Computed values

Formula  Symmetry  Theory  Remark  Alloy formation enthalpy from the Pc parent compounds SnSiO4 and SnGeO4 [meV atom⁻¹]
Sn2SiGeO8  P1  PW91  doubtful: it includes the strain energy of another functional's geometry  3.474